CePu4Co3 [P4/mbm]; DFT (r2SCAN); net magnetic moment: 0.04 μB/atom
Sn5Co3La2 [Ibam]; DFT (r2SCAN); net magnetic moment: 0.00 μB/atom